Q: What does DFT (PBEsol) give for W₂Nb₅ (R3̄m) (keeping the V₅W₂ lattice)?
A: The C33 is 651.3 GPa, the C44 is 150.7 GPa, the Poisson's ratio from the Hill-averaged bulk and shear moduli is 0.368, the polycrystalline P-wave velocity is 6.657 km s⁻¹, the S-wave velocity of the polycrystalline material is 3.043 km s⁻¹ and the ΘD (elastic) is 426.8 K.

Task: estimate the DFT (PBEsol) result for Ba2CuO2F (R-3m).
Answer: C33 50.41 GPa, C44 13.29 GPa, Poisson's ratio from the Hill-averaged bulk and shear moduli 0.377, polycrystalline P-wave velocity 3.640 km s⁻¹, S-wave velocity of the polycrystalline material 1.620 km s⁻¹ and ΘD (elastic) 197.1 K

Q: What does r2SCAN meta-GGA give for BiRu₂BaP (I4mm)?
A: The C33 is 65.44 GPa, the C44 is 30.13 GPa, the Poisson's ratio from the Hill-averaged bulk and shear moduli is 0.297, the polycrystalline P-wave velocity is 3.717 km s⁻¹, the S-wave velocity of the polycrystalline material is 1.996 km s⁻¹ and the ΘD (elastic) is 232.5 K.

Q: What does HSE12 give for Zn₂Os₂LaC (P4/mmm)?
A: The C33 is 246.8 GPa, the C44 is 87.32 GPa, the Poisson's ratio from the Hill-averaged bulk and shear moduli is 0.259, the polycrystalline P-wave velocity is 5.198 km s⁻¹, the S-wave velocity of the polycrystalline material is 2.966 km s⁻¹ and the ΘD (elastic) is 390.6 K.

Task: estimate the DFT (PBEsol) result for BaRh3Sn2 (P6/mmm).
Answer: C33 249.4 GPa, C44 72.33 GPa, Poisson's ratio from the Hill-averaged bulk and shear moduli 0.274, polycrystalline P-wave velocity 4.682 km s⁻¹, S-wave velocity of the polycrystalline material 2.613 km s⁻¹ and ΘD (elastic) 316.2 K

Q: What does DFT (PBEsol) give for LiZnIn2 (R-3m)?
A: The C33 is 91.87 GPa, the C44 is 14.90 GPa, the Poisson's ratio from the Hill-averaged bulk and shear moduli is 0.368, the polycrystalline P-wave velocity is 3.056 km s⁻¹, the S-wave velocity of the polycrystalline material is 1.397 km s⁻¹ and the ΘD (elastic) is 172.0 K.

Q: What does DFT (PBEsol) give for AlNiCu (P3m1)?
A: The C33 is 270.8 GPa, the C44 is 64.19 GPa, the Poisson's ratio from the Hill-averaged bulk and shear moduli is 0.315, the polycrystalline P-wave velocity is 5.800 km s⁻¹, the S-wave velocity of the polycrystalline material is 3.015 km s⁻¹ and the ΘD (elastic) is 436.1 K.

Task: estimate the HSE06 hybrid DFT result for AlRbSbH (P6₃mc).
Answer: C33 41.74 GPa, C44 15.34 GPa, Poisson's ratio from the Hill-averaged bulk and shear moduli 0.229, polycrystalline P-wave velocity 3.865 km s⁻¹, S-wave velocity of the polycrystalline material 2.292 km s⁻¹ and ΘD (elastic) 250.0 K

Task: estimate the DFT (PBEsol) result for InPd₅Zr (P4/mmm).
Answer: C33 189.8 GPa, C44 80.75 GPa, Poisson's ratio from the Hill-averaged bulk and shear moduli 0.325, polycrystalline P-wave velocity 4.758 km s⁻¹, S-wave velocity of the polycrystalline material 2.424 km s⁻¹ and ΘD (elastic) 314.5 K

Task: estimate the rev-vdW-DF2 result for Sc₂MgTe₄ (R3̄m).
Answer: C33 50.94 GPa, C44 15.72 GPa, Poisson's ratio from the Hill-averaged bulk and shear moduli 0.235, polycrystalline P-wave velocity 3.461 km s⁻¹, S-wave velocity of the polycrystalline material 2.038 km s⁻¹ and ΘD (elastic) 219.6 K

Q: What does r2SCAN meta-GGA give for Y₄AgLi₃Se₈ (P3̄m1)?
A: The C33 is 86.07 GPa, the C44 is 14.07 GPa, the Poisson's ratio from the Hill-averaged bulk and shear moduli is 0.283, the polycrystalline P-wave velocity is 4.004 km s⁻¹, the S-wave velocity of the polycrystalline material is 2.204 km s⁻¹ and the ΘD (elastic) is 254.8 K.

Task: estimate the DFT-LDA result for In₂MgS₄ (R3̄m).
Answer: C33 64.52 GPa, C44 13.01 GPa and Poisson's ratio from the Hill-averaged bulk and shear moduli 0.315